Calculated properties

HSE06 run on TiSe2, 2D sheet (remark: doubtful: this k-mesh is coarse for a metal) finished: WF = 5.12 eV
r2SCAN run on SnTaS2Te2, 2D sheet finished: WF = 4.98 eV